free pair of neutral bromine and strontium atoms, lowest-lying state found, unrestricted orbitals
functional: scalar-relativistic MP2
remark: unlike r2SCAN's
twice the total spin projection (2S_z) at 1.3 Å: 1

reaction HfI* → Hf* + I* on Si-terminated HfSi(210) (axes b < c < a)
functional: rev-vdW-DF2
remark: this method puts whole depositions too far uphill
ΔrE for separately adsorbed species: 0.97 eV

amorphous indium gallium zinc oxide with an atomic ratio of In:Ga:Zn = 2:1:3, O atom (bonded to 4 Zn; to 1 In and 3 Zn without the defect; 3.98 Å from the defect) at an O vacancy holding one H (charge +1; as H on metal; the missing O was bonded to 1 In and 2 Zn; nearest metals Zn at 2.0 Å, Zn at 2.2 Å, In at 2.5 Å, Zn at 3.0 Å and In at 3.1 Å)
functional: HSE06 on r²SCAN geometries
remark: such values missed their lab check; a learned potential made the glass
nuclear quadrupole coupling constant C_Q of ¹⁷O: 3.56 MHz

m-HfO2, O vacancy neighboring a N dopant on an O site, charge 0, spin 1/2, on the O site with 4 Hf at a mean 2.20 Å and the O site with 3 Hf at a mean 2.08 Å, about C1 symmetry, nucleus: Hf with 7 O at 2.05 to 2.25 Å, 3.37 Å from the atom with the most spin
functional: HSE06
remark: hardly checked against measurements for such a metal; the orbital term is left out, and may be large; the isotropic part lacks core polarization
hafnium-177 hyperfine interaction tensor eigenvalue closest to zero: 16.5 MHz
hafnium-177 hyperfine interaction tensor eigenvalue with the middle absolute value: 17.1 MHz
hafnium-177 hyperfine interaction tensor eigenvalue farthest from zero: 18.1 MHz

silicon (001) (clean, 2x1 reconstruction), gain peak (mostly the symmetric C-H stretch of CH3 bonded to Si) in the infrared difference spectrum (after less before, reacting groups only, field normal to the surface, 20 cm-1 line width) of the step SiH3CH3(g) → SiH2CH3* + H* (at the two atoms of one dimer (bare Si and bare Si)), cell covering 2.4 square nanometres
functional: r²SCAN+rVV10
remark: the product may have lower forms
harmonic vibrational frequency: 3019 1/cm

clean Ru(0001), reaction Ru(dmbd)(CO)3 → C9H9O3Ru* + H* (by C-H scission; Ru(dmbd)(CO)3 = tricarbonyl(2,3-dimethylbutadiene)ruthenium) at a full inhibitor layer of trimethoxy(propyl)silane (bound by Si(nPr)(OMe)3 → SiC6H15O3* + ½ H2; 1.9 per nm²), 10 Pa gas pressure, 1.57 nm² cell
functional: transition-state theory on rev-vdW-DF2//r²SCAN+rVV10
remark: not checked against measurements; an unconfirmed saddle; assumes that the H is carried off; the inhibitors move aside, over an unknown barrier; with estimated vibrations
base-10 logarithm of the per-site net rate in s⁻¹ at 150 °C, assuming no competing reactions: -16.4
base-10 logarithm of the per-site net rate in s⁻¹ at 250 °C, assuming no competing reactions: -13.8
base-10 logarithm of the per-site net rate in s⁻¹ at 350 °C, assuming no competing reactions: -12.0

wurtzite GaN (P63mc), Ga vacancy neighboring an As dopant on a N site, charge -2, spin 1/2, about Cs symmetry, nucleus: N with 3 Ga at 1.87 to 1.88 Å, 2.77 Å from the atom with the most spin, mean of 3 alike
functional: HSE06
isotropic ¹⁴N hfcc: 22.3 MHz
¹⁴N dipolar HFCC A_dip (A∥ = A_iso + 2A_dip): 5.89 MHz
CQ(¹⁴N): -1.62 MHz
quadrupolar asymmetry parameter ηQ: 0.11
atomic spin population (Voronoi partitioning): 0.117 electrons
s contribution to the site's PAW-sphere spin magnetisation: 0.009 electrons

monoclinic ZrO2 (P21/c), Te dopant on an O site, O site, CN = 3 (Zr), d_avg = 2.09 Å, M = 0 μB (q = 0), 1 μB (q = -1)
functional: DD-r²SCAN
remark: the host also self-traps holes; such values missed their lab check
vertical luminescence energy for valence-band hole capture, initial defect charge -1: 4.42 eV

polar orthorhombic (Pca21) ZrO2 with Pr on 6.25% of the cation sites and compensating vacancies on 1.56% of the O sites, stress-free, one quasi-random Zr30Pr2O63 cell
functional: HSE06
remark: not checked against measurements
a-axis length: 5.297 Å
b-axis lattice constant: 5.083 Å
c-axis length: 5.124 Å

gas-phase reaction Al(CH3CH(CH3)O)(CH3)2 + cyclo[CH2SiH2CH2SiH2] → Al(CH2SiH2CH2SiH2OCH(CH3)2)(CH3)2, second reactant: a molecular model of a carbosilane ring of two Si; surface modeled: a low-k organosilicate
functional: transition-state theory with Eckart tunneling on ωB97M-V//ωB97X-D3(BJ)
remark: not checked against measurements; another of the model's groups binds in the highest saddle, which may lie too low; overstated, as the saddle lies below the reactants
log10 of the reaction efficiency k/k_coll at 100 °C in the high-pressure limit: -6.7
log10 of the reaction efficiency k/k_coll at 200 °C in the high-pressure limit: -6.8
log10 of the reaction efficiency k/k_coll at 300 °C in the high-pressure limit: -6.8
log10 of the reaction efficiency k/k_coll at 400 °C in the high-pressure limit: -6.8

cyclo-[CH(SiI)CHCHCHCH] on Si-terminated Mo3Si(110)
functional: rev-vdW-DF2
remark: this method missed its lab check
E_f (vs. HI(g), SiH4(g), CH4(g), H2(g)): 3.48 eV

gas-phase dissociative attachment (e + SnF2(OH)2 → OH⁻ + SnF2(OH))
functional: ωB97M-V//ωB97X-D3(BJ)
remark: not checked against measurements
thermochemical reaction threshold ΔE(0 K): 1.95 eV